r²SCAN gives Mn2V3O8 in P6_3mc, #186 a density of 4.72 g/cm³, an energy above competing phases of 32 meV/atom and a cohesive energy of 5.76 eV/atom.

Experiment gives ScMnSi (Fe2P type, P-62m) a density of 4.44 g/cm³ (X-ray density, X-ray diffraction). r²SCAN gives ScMnSi in Pnma, #62 a density of 4.28 g/cm³, an energy above competing phases of -35 meV/atom, a cohesive energy of 4.65 eV/atom and a states at Fermi level of 0.61 per eV per atom.

r²SCAN predicts that Zn3P2S8 in P-4n2, #118 has a density of 3.06 g/cm³, an energy above competing phases of -4 meV/atom and a cohesive energy of 3.26 eV/atom.

When Ir (fcc, Fm-3m) is measured, the density is 22.42 g/cm³ (293 K) and the cohesive energy is 160 kcal/mol, or 6.94 eV per atom (heat of sublimation). r²SCAN predicts that Ir in Pm-3m, #221 (without spin polarization) has a density of 22.02 g/cm³, a cohesive energy of 7.07 eV/atom and a states at Fermi level of 0.806 per eV per atom.

r²SCAN predicts that Pd2Pt8Zn in C2/m, #12 has a density of 18.48 g/cm³, an energy above competing phases of 9 meV/atom, a cohesive energy of 5.17 eV/atom and a states at Fermi level of 1.16 per eV per atom.

r²SCAN gives LaPd2Zn in Pnma, #62 a density of 8.88 g/cm³, an energy above competing phases of 15 meV/atom, a cohesive energy of 4.17 eV/atom and a states at Fermi level of 0.52 per eV per atom.

r²SCAN gives Hf2ZrN4 in C2/m, #12 a density of 8.99 g/cm³, an energy above competing phases of 13 meV/atom and a cohesive energy of 7.24 eV/atom.

Experimentally, Cs2NaYBr6 (Fm-3m) has a density of 3.9 g/cm³ (Ce-doped). r²SCAN+rVV10 predicts that Cs2NaYBr6 in I4/m, #87 has a density of 4.04 g/cm³ and a cohesive energy of 3.70 eV/atom.

r²SCAN predicts that BaGeN2 in Cmce, #64 has a density of 5.96 g/cm³, an energy above competing phases of -85 meV/atom and a cohesive energy of 4.56 eV/atom.

r²SCAN+rVV10 predicts that half-Heusler ZrRuSb has a density of 8.36 g/cm³, an energy above competing phases of 79 meV/atom, a cohesive energy of 5.81 eV/atom and a states at Fermi level of 1.31 per eV per atom.

r²SCAN predicts that NaCeFe4As4 in P4/mmm has a density of 6.01 g/cm³, an energy above competing phases of 32 meV/atom, a cohesive energy of 4.01 eV/atom and a states at Fermi level of 0.27 per eV per atom.

r²SCAN gives Ba3SnO4 in Pnma, #62 a density of 5.78 g/cm³, an energy above competing phases of 64 meV/atom and a cohesive energy of 5.05 eV/atom.

r²SCAN+rVV10 predicts that Ba2Cu2S3 in C2/m, #12 has a density of 4.65 g/cm³, an energy above competing phases of 83 meV/atom and a cohesive energy of 4.56 eV/atom.

r²SCAN+rVV10 predicts that Mg23Zn8WTe32 in P-42m, #111 has a density of 4.34 g/cm³, an energy above competing phases of 75 meV/atom, a cohesive energy of 3.05 eV/atom and a states at Fermi level of 0.00 per eV per atom.

B3LYP predicts that Cu8Zn15BeAl8S32 in I-4, #82 has a density of 3.58 g/cm³ and an energy above competing phases of 5 meV/atom.

r²SCAN gives Zr4Pd2N in Fd-3m, #227 a density of 8.08 g/cm³, a cohesive energy of 6.12 eV/atom and a states at Fermi level of 0.644 per eV per atom.

optB86b-vdW gives Ba2Ni2Ga in R-3m, #166 a density of 5.35 g/cm³, an energy above competing phases of 6 meV/atom and a states at Fermi level of 0.96 per eV per atom.

r²SCAN gives Pd6Ag5Ga in Immm, #71 a density of 10.92 g/cm³, an energy above competing phases of 6 meV/atom, a cohesive energy of 3.70 eV/atom and a states at Fermi level of 0.24 per eV per atom.

r²SCAN predicts that ordered Lu2Hf0.125Zr1.875O7 in Cm, #8 has a density of 6.28 g/cm³, an energy above competing phases of 133 meV/atom and a cohesive energy of 7.32 eV/atom.

r²SCAN predicts that Ho6Cu2In in Immm, #71 has a density of 8.87 g/cm³ and a states at Fermi level of 0.76 per eV per atom.

r²SCAN gives Ra2AuScO4 in P4/mmm, #123 a density of 8.55 g/cm³, an energy above competing phases of -68 meV/atom and a cohesive energy of 5.38 eV/atom.

r²SCAN predicts that Ta5MnRu6 in Immm has a density of 14.03 g/cm³, an energy above competing phases of 20 meV/atom, a cohesive energy of 7.14 eV/atom and a states at Fermi level of 0.73 per eV per atom.

r²SCAN predicts that ordered HgGe0.5Si0.5P2 in I-4, #82 has a density of 5.97 g/cm³, an energy above competing phases of 4 meV/atom and a cohesive energy of 2.94 eV/atom.

r²SCAN+rVV10 predicts that InGaS3 in Cmc2_1, #36 has a density of 4.18 g/cm³, an energy above competing phases of -9 meV/atom and a cohesive energy of 3.77 eV/atom.

r²SCAN gives DyCdIn in P-62m, #189 a density of 8.75 g/cm³, an energy above competing phases of -36 meV/atom and a states at Fermi level of 0.13 per eV per atom.

r²SCAN gives Ir8As23Se in Pm, #6 a density of 8.93 g/cm³, an energy above competing phases of 28 meV/atom and a cohesive energy of 4.39 eV/atom.

r²SCAN+rVV10 predicts that NbWB2 in Amm2, #38 has a density of 11.50 g/cm³, an energy above competing phases of -11 meV/atom, a cohesive energy of 7.59 eV/atom and a states at Fermi level of 0.36 per eV per atom.

r²SCAN gives Ti3Sn7O20 in Cmmm, #65 a density of 6.18 g/cm³, an energy above competing phases of 30 meV/atom and a cohesive energy of 5.40 eV/atom.

HSE predicts that Y16C7SbS8 in P-1 has a density of 4.97 g/cm³ and an energy above competing phases of 55 meV/atom.

r²SCAN gives Ho4Ni3Zn in Pmm2, #25 a density of 9.35 g/cm³, an energy above competing phases of 13 meV/atom and a states at Fermi level of 0.60 per eV per atom.

As measured, GdCl3 (Cmcm) has a density of 4.515 g/cm³ (orthorhombic, 298 K, X-ray density). r²SCAN predicts that GdCl3 in Cmcm has a density of 4.31 g/cm³, an energy above competing phases of -804 meV/atom and a cohesive energy of 4.58 eV/atom.

r²SCAN predicts that huntite-type SmAl3(BO3)4 has a density of 4.25 g/cm³ and an energy above competing phases of -11 meV/atom.